compound, system, theory, E_strain [meV/atom], "average in-plane normal stress (+ tensile, − compressive) [GPa]"
tetragonal GeO2, "under biaxial strain of -3.6% in the (001) plane, other dimensions fixed", CHGNet 0.3.0 (machine-learned potential), 36.33, -17.87